First-principles data

interstitial C near the interface of SiO2 with the polar 4H-SiC faces, (0001) and (000-1), C-face (000-1) 4H-SiC/a-SiO2 interface 2, 4.5 Å into the SiO2, 1 O + 1 Si bonds when charged +2, 1 O + 2 Si bonds when charged -2
functional: HISS
remark: one site in one model; includes a wider rearrangement of the stack; its rebonding leaves an atom further out short of a bond; involves a charge that breaks a bond of the interface's own; not converged with the cell's size; the same calculation in HSE06 missed its lab check
Et − Ev (0/-1), 4H-SiC: 3.26 eV

complex of added chlorine and a trivalent carbon center (back-bonded to three Si) near the interface in Al2O3-covered 4H-SiC(0001), d = 1.1 Å into 4H-SiC, interface 2: Al2O3/C-face 4H-SiC(000-1)
functional: TASK
remark: one site in one model; a lower structure may be missing; the passivant doesn't stay bonded at the defect; the defect moves or rebonds away from this site; its depth differs with its charge; the same calculation in HSE06 missed its lab check
Et − Ev (-1/-2), 4H-SiC: 1.16 eV